| Crystal | Space group | Method | ρλ along the worst axis [×10⁻¹⁶ Ω m²] |
|---|---|---|---|
| orthorhombic Mg6PtAu5 | Immm, #71 | r²SCAN | 10.8 |
| tetragonal TiTaSi2As2 | P4mm, #99 | r²SCAN | 58.3 |
| Y2Zn | I4/mmm | r²SCAN | 31.6 |
| TaNb3Ru2 | Cmmm | r²SCAN | 19.7 |